Calculations on In6GaB3P4As6 (space group No. 5) with r2SCAN meta-GGA yield a theoretical density of 5.183 g/cm^3, a nearest-neighbor distance averaged over all atoms of 2.358 angstrom, a unit-cell edge length a of 5.511 angstrom, a b of 28.80 angstrom, a c-axis lattice parameter of 5.510 angstrom and a β (conventional cell) of 90.45 °.